Hf2Zr6N (P-3m1), (0001) surface by r²SCAN -> E_vac − EF 4.3 eV
alpha-CoV2O6 (C2/m) by r²SCAN -> bulk modulus B0 55 GPa
(210)-oriented Cr4Mo5 surface (I4/mmm), no spin by DFT-LDA -> E_vac − EF 4.5 eV
Hf3In5 (Cmmm) by a learned potential, on slabs that it relaxed and DFT didn't -> Wulff-averaged surface energy from slabs optimized by a machine learning interatomic potential without DFT relaxation 1.27 J/m², surface area share of the dominant form in the equilibrium morphology (slabs relaxed by ML potential, not DFT) 71.9 %, Wulff shape flatness (MLIP-relaxed slabs, no DFT relaxation) 1.02, equilibrium morphology elongation (slabs optimised with an ML potential, not with DFT) 1.05, Wulff shape sphericity (MLIP-relaxed slabs, no DFT relaxation) 0.92
(001)-oriented GeO8Zr3 surface (I-42m) by PET-MAD, on structures that it relaxed and DFT didn't (remark: on the second side of (001), with the saddle 0.95 eV below the gas) -> MLIP activation barrier Ea for H2O dissociation from the gas phase at MLIP-optimized geometries 0.00 eV
MgMn3O4 (Pm-3m) by r²SCAN+U -> atomic volume 11 Å³/atom
O64Sc15Ta16Tl (C2) by r²SCAN -> atomic volume 12 Å³/atom
Sc4Sn2N (I4/mmm) by r²SCAN -> atomic volume 20 Å³/atom
Ca6HfO8 (Fm-3m) by r²SCAN+rVV10 -> bulk modulus B0 112 GPa
O6SrTeZr (P312) by r²SCAN+rVV10 -> bulk modulus B0 99 GPa
Fe4Si (I4/m) by r²SCAN -> formation energy of the most stable exchange antisite pair 0.29 eV
(131)-oriented N6ScY5 surface (C2/m) by r²SCAN -> surface energy σ 1.1 J/m²
(11-20)-oriented OsTa2V3 surface (R-3m) by r²SCAN -> E_vac − EF 3.9 eV
GdIrMg2 (Cmcm) by r²SCAN (remark: the magnetic order is undecided) -> maximum atomic magnetic moment μ_max 7.10 μB, magnetization 0.00 T, magnitude of the spin polarisation of the Fermi-level density of states 0.00 %, E(lowest non-FM order) − E(FM) -1 meV per magnetic atom
CTeZr3 (Cmcm) by r²SCAN -> elongation of the Wulff polyhedron 1.27, particle flatness (Wulff model) 1.5, surface area fraction of the dominant form on the equilibrium crystal shape 32.1 %, weighted surface energy γ̄ (Wulff shape) 1.31 J/m², ΔEf (5 nm particle) -0.691 eV per atom, sphericity of the Wulff shape 0.89
CuMg2Sc (I4/mmm) by r²SCAN -> total magnetic moment per atom 0.0 μB/atom